Calculated properties

| formula | symmetry | system | theory | remark | me* [m0] | measured |
|---|---|---|---|---|---|---|
| GaN3ScY | P3m1 | - | DFT-LDA | - | 0.35 | - |
| BGaP2 | P-4m2 | - | PBE+D3(BJ) | - | 0.25 | - |
| CO4Zr | I41/amd | - | DFT-LDA | doubtful | 1.69 | - |
| AlAsBN | R3m | - | DFT (r2SCAN) | - | 0.35 | - |
| beta-lithium antimonide | - | - | PBEsol+D3(BJ) | - | 0.36 | - |
| cubic sodium sulfide | - | - | DFT (r2SCAN) | - | 0.31 | - |
| B3 aluminum phosphide | - | - | WC | - | 0.32 | - |
| GaAl3N4 | I-42m | -4.5% biaxial strain in the (100) plane, other dimensions held | DFT (PBEsol) | doubtful | 0.38 | - |
| MgCN2 (magnesium cyanamide) | R-3m | under biaxial strain of -1.2% in the (0001) plane | BLYP | - | 0.93 | - |
| B1 barium oxide | - | - | GLLB-SC | - | 0.52 | BaO (phase not stated): electron mass 0.86 m_e (500 to 700 K, polaron, Hall mobility) |
| AlCu3La2O6 | C2/m | - | DFT (PBEsol) | doubtful | 0.93 | - |
| AlB2N3 | Imm2 | - | DFT (PBEsol) | - | 0.40 | - |